First-principles data

BaS2 [C2/c] | r2SCAN+rVV10 with independent particles and HSE06's gap | electronic contribution to the relative permittivity at the independent-particle level: 4.71 | spread in the absorption edge across light polarizations: 0.21 eV | photovoltaic efficiency limit for an absorber thickness of 500 nm: 4.9 % | abs. coeff. (589 nm): 0.00 per μm
cubic perovskite cesium cadmium fluoride, gap: HSE06, wavelength: 589, thickness: 500 | r2SCAN with independent particles and HSE06's gap | electronic contribution to the relative permittivity at the independent-particle level: 2.46